Compound & Case & Functional & Remark & Binding energy of occupied level 2 (counted from the highest, with levels of like energy grouped) [eV] & Binding energy of occupied level 3 (counted from the highest, with levels of like energy grouped) [eV] & Binding energy of occupied level 4 (counted from the highest, with levels of like energy grouped) [eV] & Binding energy of occupied level 5 (counted from the highest, with levels of like energy grouped) [eV] & Binding energy of occupied level 6 (counted from the highest, with levels of like energy grouped) [eV] & Binding energy of occupied level 7 (counted from the highest, with levels of like energy grouped) [eV] \\
\hline
gaseous SnCp(OH) & name: (cyclopentadienyl)(hydroxo)tin & G0W0@ωB97X-D3(BJ)//ωB97X-D3(BJ) & not checked against measurements & 8.7 & 9.3 & 11.0 & 12.4 & 13.0 & 13.5 \\